First-principles data

BaRu2Sb2 (I4/mmm), compare: mixture by PBEsol against the same mixture -> formation energy with respect to competing phases (PBEsol) 60 meV atom⁻¹
NaZnNi2O4 (C2/m), compare: mixture by PBEsol against the same mixture -> formation energy with respect to competing phases (PBEsol) 43 meV atom⁻¹
Y6B7F6 (Amm2), compare: mixture by PBEsol against the same mixture -> formation energy with respect to competing phases (PBEsol) 81 meV atom⁻¹
TiSiS (P4/nmm), compare: mixture by PBEsol against the same mixture -> formation energy with respect to competing phases (PBEsol) -2 meV atom⁻¹
SrBi (P6_3/mmc), compare: mixture by PBEsol against the same mixture -> formation energy with respect to competing phases (PBEsol) 23 meV atom⁻¹
KBSe2 (Fddd), compare: mixture by PBEsol against the same mixture -> formation energy with respect to competing phases (PBEsol) 37 meV atom⁻¹
LiCa2NpO6 (P2_1/c), compare: mixture by PBEsol against the same mixture -> formation energy with respect to competing phases (PBEsol) -12 meV atom⁻¹
SrZn4Al (Cmmm), compare: mixture by PBEsol against the same mixture -> formation energy with respect to competing phases (PBEsol) 17 meV atom⁻¹
YbMg(CO3)2 (R-3), compare: mixture by PBEsol against the same mixture -> formation energy with respect to competing phases (PBEsol) -14 meV atom⁻¹
fluorite-type copper dialuminide (Fm-3m), compare: mixture by PBEsol against the same mixture -> formation energy with respect to competing phases (PBEsol) -42 meV atom⁻¹
BaCu2Sn2 (C2/m), compare: mixture by PBEsol against the same mixture -> formation energy with respect to competing phases (PBEsol) 4 meV atom⁻¹
Zr2CuSb3 (P-4m2), compare: mixture by PBEsol against the same mixture -> formation energy with respect to competing phases (PBEsol) 69 meV atom⁻¹